{"compound": "FeNi2O4", "space_group": "Fd-3m", "method": "PBE", "remark": "doubtful", "average DOS within approximately ±0.4 eV of the Fermi level [states/eV per atom]": 0.757}